First-principles data

## CdTi2C (space group R-3m)
RPA@PBEsol results
remark: doubtful: it includes the strain energy of another functional's geometry
enthalpy of formation: -0.60 eV/atom

## K2 O6 Ru1 Ta1 (space group Fm3̄m)
MS2 results
remark: not the ground state; doubtful: it includes the strain energy of another functional's geometry
enthalpy of formation: -2.05 eV/atom

## Cd1 Mg3 Se4 (space group I4̄2m)
MS-PBEl results
enthalpy of formation: -1.13 eV/atom

## Al3 Ti5 (space group Cmmm)
GGA-PBEsol results
enthalpy of formation: -0.32 eV/atom

## Ag4 Au4 Pb1 (space group I4/mmm)
HSE results
enthalpy of formation: -0.02 eV/atom

## Mn1 Mo1 Ti3 V3 (space group R3̄)
MACE-MPA-0 (machine-learned potential) results
enthalpy of formation: -0.01 eV/atom

## CdSiBr6 (space group R-3)
r²SCAN results
enthalpy of formation: -0.84 eV/atom

## Ba1 Cr1 Ni1 O5 Y1 (space group P4mm)
GGA-PBEsol results
enthalpy of formation: -2.41 eV/atom

## Ag1 Sb1 Sn1 (space group P3m1)
RPA@r2SCAN results
remark: doubtful: it includes the strain energy of another functional's geometry
enthalpy of formation: 0.15 eV/atom

## Mg1 Mo1 Zr2 (space group P4/mmm)
WC results
remark: doubtful: it includes the strain energy of another functional's geometry
enthalpy of formation: -0.01 eV/atom

## Ti4MnCu (space group P4/mmm)
SCAN+rVV10 results
remark: doubtful: it includes the strain energy of another functional's geometry
enthalpy of formation: -0.10 eV/atom

## Ba1 Cu1 F6 Ni1 (space group C2)
r²SCAN results
enthalpy of formation: -2.76 eV/atom

## Co5 Ge3 Pd1 (space group Amm2)
HSE results
remark: doubtful
enthalpy of formation: -0.18 eV/atom

## Al5 Rh2 Ti1 (space group Cm)
HSE results
enthalpy of formation: -0.65 eV/atom

## ScFeSb (space group P63mc)
GGA-PBEsol results
enthalpy of formation: -0.49 eV/atom

## N1 V2 Zr1 (space group Cmmm)
HSE results
remark: doubtful: it includes the strain energy of another functional's geometry
enthalpy of formation: -0.85 eV/atom

## As1 B8 N2 P3 Sb2 (space group C2)
SCAN results
remark: doubtful: it includes the strain energy of another functional's geometry
enthalpy of formation: -0.10 eV/atom

## Al3 Co1 Pt1 Rh3 (space group P4mm)
MACE-MPA-0 (machine-learned potential) results
enthalpy of formation: -0.69 eV/atom

## Pt8 Ta1 V1 (space group Cmmm)
GGA-PBEsol results
enthalpy of formation: -0.35 eV/atom

## half-Heusler ErPdBi
MS-B86bl results
enthalpy of formation: -1.03 eV/atom

## Mn7CuN2 (space group P4/mmm)
LAK results
remark: doubtful: it includes the strain energy of another functional's geometry
enthalpy of formation: -0.23 eV/atom

## Au7 Cu1 (space group I4/mmm)
SevenNet-l3i5 (machine-learned potential) results
enthalpy of formation: -0.01 eV/atom

## Pt2 S10 Sn2 V1 (space group P3̄m1)
rev-vdW-DF2 results
enthalpy of formation: -0.56 eV/atom

## Bi2 Cd1 O6 (space group P3̄1m)
r2SCAN+rVV10 results
remark: doubtful: it includes the strain energy of another functional's geometry
enthalpy of formation: -1.04 eV/atom